Relaxed structures from a DFT study of the recoil ejection of Al from the surface of initially bare Al(110), then modified (added O: 8.9 per nm²)

They can include metastable forms, forms that only their symmetry keeps from distorting, and reference structures, such as a clean host or a free molecule. Many lattices were held, and may come from another functional. Learned potentials proposed many of the starting structures, and made any amorphous part.

A slab (64 Al and 8 O atoms), relaxed in r2SCAN with the first 24 atoms held:
72
Lattice="11.281 0 0 0 7.9769 0 0 0 25.9" pbc="T T F"
Al 1.41 1.994 2
Al 4.23 1.994 2
Al 7.051 1.994 2
Al 9.871 1.994 2
Al 1.41 5.983 2
Al 4.23 5.983 2
Al 7.051 5.983 2
Al 9.871 5.983 2
Al 0 0 3.41
Al 2.82 0 3.41
Al 5.641 0 3.41
Al 8.461 0 3.41
Al 0 3.988 3.41
Al 2.82 3.988 3.41
Al 5.641 3.988 3.41
Al 8.461 3.988 3.41
Al 1.41 1.994 4.82
Al 4.23 1.994 4.82
Al 7.051 1.994 4.82
Al 9.871 1.994 4.82
Al 1.41 5.983 4.82
Al 4.23 5.983 4.82
Al 7.051 5.983 4.82
Al 9.871 5.983 4.82
Al 0.003 3.994 6.248
Al 5.628 4.024 6.246
Al 2.815 3.993 6.266
Al 8.469 4.012 6.264
Al 0.003 7.962 6.261
Al 2.815 7.964 6.288
Al 5.642 7.958 6.274
Al 8.478 7.958 6.251
Al 7.038 2.008 7.629
Al 1.424 1.97 7.715
Al 4.244 1.966 7.697
Al 9.892 1.999 7.665
Al 1.427 5.994 7.758
Al 4.26 6.006 7.8
Al 7.038 5.982 7.819
Al 9.843 5.988 7.792
Al 8.349 0.037 9.067
Al 0.002 4.031 9.101
Al 2.862 4.04 9.131
Al 5.643 3.977 9.092
Al 8.423 3.989 9.171
Al 2.924 7.941 9.207
Al 11.279 7.904 9.156
Al 5.654 7.286 9.873
Al 6.918 1.89 10.368
Al 9.923 1.899 10.363
Al 1.38 1.999 10.44
Al 4.255 1.974 10.477
Al 9.831 5.952 10.753
Al 1.477 6.067 10.792
O 5.665 6.423 11.448
Al 2.676 3.877 11.805
Al 11.242 3.878 11.85
Al 8.487 3.535 11.851
O 8.591 6.599 11.9
Al 0.045 0.199 11.963
Al 2.694 0.299 11.961
Al 8.49 0.444 12.093
Al 7.016 6.232 12.708
O 7.268 4.401 12.774
O 3.993 4.489 12.811
Al 4.414 6.228 12.751
O 7.046 0.078 13.148
Al 5.543 1.044 13.064
O 4.051 7.938 13.132
Al 5.648 4.052 13.537
O 5.705 5.811 13.946
O 5.543 2.439 14.03
